BaSrMgAs2 (Cmc21, No. 36)
functional: r2SCAN
maximum distance from Sr to its first-shell neighbors: 3.361 Å

BaSr2Tl3S3Cl3 (Cm, No. 8), +1% (001) biaxial strain
functional: r2SCAN
maximum distance from Sr to its first-shell neighbors: 2.980 Å
ε_⊥ (normal to the (001) plane): -0.965 %

SrHfO3 (strontium hafnate) (Cmcm, No. 63)
functional: r2SCAN
maximum distance from Sr to its first-shell neighbors: 2.836 Å

Ba3SrAg4Se6 (Cm, No. 8), -1.5% (100) biaxial strain
functional: HSE06
maximum distance from Sr to its first-shell neighbors: 3.195 Å
ε_⊥ (normal to the (100) plane): 1.331 %